Simulation summary

r2SCAN predicts that tetragonal YScN2 [P4/mmm] has a formation energy of -1.99 eV per atom.
SevenNet-l3i5 (machine-learned potential) predicts that hexagonal AlBN2 [P-6m2] (remark: doubtful: it includes the strain energy of another functional's geometry) has a formation energy of -0.42 eV per atom.
PBE gives monoclinic ordered In0.25Ga0.5Al0.25Sb [Cm] a formation energy of -0.14 eV per atom.
PET-OMat-S (machine-learned potential) gives Ni2PBr [P-4m2] a formation energy of -0.11 eV per atom.
LDA gives trigonal Al3As2Sb [P3m1] (remark: doubtful: it includes the strain energy of another functional's geometry) a formation energy of -0.35 eV per atom.
PET-OMat-S (machine-learned potential) predicts that rhombohedral W3Re [R-3m] has a formation energy of 0.05 eV per atom.
PBE+D3(BJ) predicts that trigonal NbReS2Se2 [P3m1] has a formation energy of -0.65 eV per atom.
BLYP predicts that rhombohedral Sc3HfIr8 [R3m] (remark: doubtful: it includes the strain energy of another functional's geometry) has a formation energy of -0.76 eV per atom.
r²SCAN+D3(BJ) predicts that Sc2Bi2AsCl [P3m1] has a formation energy of -0.73 eV per atom.
PBE gives Sc2YN3 [P-3m1] a formation energy of -1.81 eV per atom.
rVV10 predicts that CdSnSe2Te [R3m] has a formation energy of -0.26 eV per atom.
PBEsol gives Ti3Nb3Al2C4 [P-3m1] a formation energy of -0.77 eV per atom.